DFT-r2SCAN run on BaSrZn2O2Se2 (P3m1, no. 156) (remark: signs depend on the cell's orientation) finished: r33 = -3.30 pm/V, r22 = 0.67 pm/V, r13 = -0.19 pm/V, r51 = -0.18 pm/V